Calculated properties

CHCHCCHCHCHCCH(a) → CHCHCCHCHCHCC(a) + H(a) on the Rh(100) facet
functional: optB88-vdW//rev-vdW-DF2
remark: not checked against measurements
reaction energy (each species adsorbed separately): 0.27 eV

hydroxylated α-cristobalite SiO2(101) (single silanols, 4.9 OH/nm²), band of the Si-O stretch of OH bonded to Si (mixed with the motion of the slab's own bonds; the higher in wavenumber of 2 such; 2 modes per cell) at the reacting site before the step O-HfCl3* + glycol → O-HfCl2(OCH2CH2OH)* + HCl (earlier: HfCl4 binds at O-H and loses Cl as HCl), 1.6 nm² per periodic cell
functional: PBEsol
mean length of the stretching bonds: 1.624 Å

TaB2 in P6/mmm, Bi on B's site
functional: r2SCAN
remark: not checked against measurements; the ideal crystal is unstable in this method
solution energy (against bulk Bi and bulk B): 13.26 eV

NH2/H-terminated AlN(10-10) (one NH2 on each surface Al, one H on each surface N), band of the scissor of NH2 bonded to Al (mixed with the scissor of NH2 bonded to Hf; 4 modes per cell) at the reacting site before the step N-H* + N-Hf(NH2)3* → (N)2Hf(NH2)2* + NH3 (earlier: HfCl4 binds at N-H and loses Cl as HCl, then NH3 replaces the grafted group's Cl with NH2, releasing HCl (three times)), 0.9 nm² per periodic cell
functional: r2SCAN+rVV10
remark: not checked against measurements
infrared intensity (per cell, field normal to the surface): 43 km/mol

bilayer of GaSe-type Ga2SSe (Se-Ga-Ga-S from the bottom) on HfS2 in AbC BaaB stacking, stacking listed bottom to top, anions in uppercase, layers strained to a common in-plane lattice constant
functional: r2SCAN+rVV10
remark: not checked against measurements
calculated band gap: 1.00 eV

ferroelectric orthorhombic HfO2, Ta_Hf–Zr_Hf complex, charge -1, spin 1, about C1 symmetry, nucleus: O with 2 Hf at 2.11 to 2.15 Å, 1 Ta at 2.18 Å and 1 Zr at 2.24 Å, 2.18 Å from the atom with the most spin
functional: HSE06
remark: the electron may be partly the host's own
isotropic ¹⁷O hyperfine coupling a: 0.43 MHz
axial ¹⁷O hyperfine coupling b (A∥ = a + 2b): 2.29 MHz
quadrupole coupling eQVzz/h of ¹⁷O: -1.70 MHz
field-gradient asymmetry η: 0.74
net spin on the atom (in its Voronoi cell): 0.079 electrons
net p spin on the atom (in its PAW sphere): 0.016 electrons

bare Mo(110) surface, band of the symmetric C-H stretch of CH3 bonded to O (one mode per cell) at the reacting site before the step OMe* + H* → MeOH (earlier: MeOH dissociates at a bond to H), 1.1 nm² per periodic cell
functional: PBEsol
mean length of the stretching bonds: 1.103 Å

SiH3Cl* → SiH2Cl* + H* on Ni/Si-terminated NiSi(111) with 1.9 (EtCp) per nm² already adsorbed, slab cell with a surface area of 1.54 nm²
functional: RPBE//rev-vdW-DF2
remark: an adsorbed state may be short-lived; no saddle, as the path falls straight to the products; the reactant is unbound in this method, so this means little
energy of the proposed path's top above the adsorbed reactant: 0.01 eV

α-Ge, Zn_i, at the measured lattice, charge +1, spin 1/2, about Td symmetry, nucleus: Ge with 4 Ge at 2.45 Å, 7.36 Å from the atom with the most spin, mean of 4 alike
functional: HSE06
remark: probably depends on the cell's size; the isotropic part lacks core polarization
principal ⁷³Ge hyperfine value (smallest in size): -1.51 MHz
principal ⁷³Ge hyperfine value (middle in size): -1.51 MHz
principal ⁷³Ge hyperfine value (largest in size): -1.61 MHz

diffusion of the interstitial N along the coincidence interface of B20 CoSi(001) with Ti-terminated TiN(111), matched at 6:15 surface cells, rotated by 0°, TiN strained by 1.5% and -2.4%
functional: RPBE
remark: the same calculation in r2SCAN missed its lab check; an idealized interface; not relaxed in its magnetic state; the interface was relaxed in a higher electronic state
migration barrier (along [100]): 1.35 eV
migration barrier (along [010]): 1.60 eV
migration barrier in the easiest direction minus the bulk's: 0.42 eV
migration barrier in the easiest direction minus the bulk's, plus the segregation energy: -2.97 eV

bare α-Al2O3(0001), P atom (bonded to 3 Cl, and to Al of the surface) of intact adsorbed PCl3, coverage 0.73 per nm²
functional: r2SCAN on r2SCAN+rVV10 geometries
remark: at best metastable, as a reacted form is lower
Bader charge of P (ground state): 1.62 e

clean GaN(10-10) surface, Cl atom (bonded to Ta) of intact adsorbed TaCl5, adsorbed at an areal density of 1.01/nm²
functional: PBEsol ΔSCF on r2SCAN+rVV10 geometries
remark: not checked against measurements; partly dissociated, with a bond stretched by over 18%
core-level Cl 2p3/2 binding-energy shift (relative to Cl bonded to Ta in gaseous TaCl5, a mean over 5 such atoms): -2.57 eV

Tc-substituted 2H-MoSe2 (P63/mmc, 4.17% of Mo replaced, N_Tc = 6.7×10²⁰ cm⁻³), no SOC, bulk layered, periodic neutral dopants at the undoped r2SCAN+rVV10 lattice constants, mm2 site
functional: r2SCAN on r2SCAN+rVV10 geometries
remark: not checked against measurements; another form is close in energy, and other methods may prefer it; one dopant per cell can't show mixed charge states
number of free carriers per dopant in the host's bands: 0.00

the reaction Ta(CH3O)4(NH3)* → Ta(CH3O)3(NH3)* + CH3O* on N-terminated ε-TaN(10-11)
functional: harmonic transition-state theory on RPBE//rev-vdW-DF2
remark: the barrier may be too low, as DFT didn't follow the whole path
log10 of the forward rate constant in s⁻¹ (200 °C): 9.9
log10 of the forward rate constant in s⁻¹ (300 °C): 10.5
log10 of the forward rate constant in s⁻¹ (400 °C): 11.0
log10 of the backward rate constant in s⁻¹ (300 °C, per site at unit coverages): 7.6

gaseous In(allyl)Me2, name: (allyl)dimethylindium
functional: PBE0-D3(BJ)//ωB97X-D3(BJ)
remark: not checked against measurements
adiabatic electron affinity: 0.51 eV
anion vertical detachment energy: 1.17 eV

RhCl3·(CH3)2NNH2 adduct preceding gas-phase protolysis to Rh(CH3N(CH3)NH)Cl2 and HCl, spin multiplicity 1
functional: ωB97X-D3(BJ)
Rh-Cl distance (bond that the reaction breaks): 2.32 Å
Rh-Cl Mayer bond order (bond that the reaction breaks): 0.78
H-N distance (bond that the reaction breaks): 1.01 Å
H-N Mayer bond order (bond that the reaction breaks): 0.92
Rh-N distance (bond that the reaction forms): 1.96 Å
Rh-N Mayer bond order (bond that the reaction forms): 1.15

wurtzite AlN with Mg on 8.33% of the cation sites and Si on 8.33% of the cation sites, (0001) film at +1% biaxial strain, one quasi-random Al40Mg4Si4N48 cell, lowest unconstrained path found for polarization reversal in 48 formula units
functional: HSE06 on r2SCAN+rVV10 geometries
calculated band gap (at the transition state): 4.45 eV

SiHN(C(CH3)(NCH3))(CH3) adsorbed on Co/Si-terminated CoSi2(110)
functional: rev-vdW-DF2
N-Si bond length within the adsorbate: 1.71 Å
Si-H bond length within the adsorbate: 1.50 Å

ordered Hf0.5Zr0.5O2 in Pc, Al_Zr–Sc_Hf complex, polar orthorhombic, layer-by-layer Hf/Zr ordering on (001), defect charge -1, total spin 1/2, defect point group ≈ C1
functional: DD-PBE0 on HSE06 geometries
remark: this charge is never the stable one
net spin on all the Al atoms: -0.01 electrons
net spin on all the Hf atoms: 0.00 electrons
net spin on all the O atoms: 1.03 electrons
net spin on all the Sc atoms: -0.01 electrons
net spin on all the Zr atoms: -0.01 electrons

elementary step CH3CH2OH* ⟶ CH3CH2O* + H* on a Ru(0001) surface precovered with 2,4-dimethylpentadienyl (C7H11) at 1.3 nm⁻², 1.59 nm² cell, dmpd: 2,4-dimethylpentadienyl
functional: r2SCAN+rVV10//rev-vdW-DF2
remark: the same calculation in rev-vdW-DF2 missed its lab check on clean surfaces' barriers
activation barrier from the adsorbed reactant: 0.64 eV
reverse activation barrier from the separately adsorbed products: 1.38 eV

ZrO2(-111) (monoclinic), fluorinated, 18.0 F per nm², etch step HBr(g) → Br (on 1 Zr) + H (on 1 O), with the surface's Zr-F and Zr-F formed, and O-Zr and Zr-F parted (HBr splitting its H-Br bond, starting over Zr and O), A_cell = 1.33 nm²
functional: rev-vdW-DF2//r2SCAN+rVV10
remark: not checked against measurements; a higher saddle may lie on the way; a lower path may exist; the saddle covers only a later part of the step; the saddle covers only part of the step; the surface is metastable, as it has a lower form
reverse barrier: 0.04 eV

beta-Ga2O3 in C2/m, vacancy of Ga next to interstitial H, on the Ga site with 4 O neighbours at a mean 1.84 Å, net spin 2 μB at charge 0 and 1 μB at charge -1, in a metastable form at charge 0
functional: HISS + one-dimensional multiphonon theory with HSE06 coupling
remark: one charge is never the lowest (negative U); the spin is unsure; the host also self-traps holes; from an extrapolated curve; near or past the s-wave limit, so it only shows fast capture; such values missed their lab check badly, and real capture can be far faster
direct multiphonon capture cross-section at 300 K (hole capture at charge -1): 5.5e-14 cm²

the reactant complex of the gas-phase protolysis AlH(CH3)(OH) + H2O → AlH(OH)2 + CH4, singlet
functional: r2SCAN-D4//ωB97X-D3(BJ)
remark: not checked against measurements
enthalpy at 298 K relative to the separated reactants: -78.4 kJ/mol

the first transition state in the aqueous oxidation of the Si-Si bond of SiF3-SiH2F (a cluster model of silicon) by HO2⁻, 3 further explicit waters, etchant at 1 mol/L, multistep oxidation; at this point: Si-O forms and 2 H transfers
functional: ωB97M-V/SMD//B3LYP-D4
Si-Si Wiberg bond order (bond to the leaving group): 0.89
intrinsic atomic orbital charge on the central Si: 1.63 e
intrinsic atomic orbital charge on the leaving Si: 0.85 e
Si-O Wiberg bond order (forming bond): 0.23